Computed values

Task: estimate the DFT-r2SCAN result for monoclinic Li6Y(BO3)3 (P2_1/c).
Answer: density 2.73 g/cm³, energy above competing phases 5 meV/atom and cohesive energy 5.71 eV/atom

Q: What does r²SCAN+rVV10 give for SbAs3Se6 (P-1)?
A: The density is 5.06 g/cm³, the energy above competing phases is 9 meV/atom and the cohesive energy is 2.98 eV/atom.

Task: estimate the DFT-r2SCAN result for tetragonal MgP2 (I4_122).
Answer: density 2.21 g/cm³, energy above competing phases 65 meV/atom and cohesive energy 3.30 eV/atom

Task: estimate the DFT-r2SCAN result for orthorhombic CaPt (Cmcm).
Answer: density 8.58 g/cm³, cohesive energy 4.82 eV/atom and states at Fermi level 0.131 per eV per atom

Q: What does r²SCANh give for tetragonal Sr2VO4 (I4/mmm)?
A: The density is 5.25 g/cm³ and the energy above competing phases is -18 meV/atom.

Task: estimate the r²SCAN+U result for triclinic PdV2O6 (P-1).
Answer: density 4.91 g/cm³ and energy above competing phases 19 meV/atom

Q: What does DFT-r2SCAN give for rhombohedral LiCa2Al3 (R-3m)?
A: The density is 2.13 g/cm³, the energy above competing phases is 6 meV/atom, the cohesive energy is 3.03 eV/atom and the states at Fermi level is 0.54 per eV per atom.

Task: estimate the DFT-r2SCAN result for monoclinic Al4SiO8 (C2/m).
Answer: density 3.55 g/cm³, energy above competing phases 62 meV/atom and cohesive energy 6.39 eV/atom
In the lab, Al4SiO8 (2:1 mullite, Pbam) shows a density of 3.125 g/cm³ (298 K, X-ray diffraction).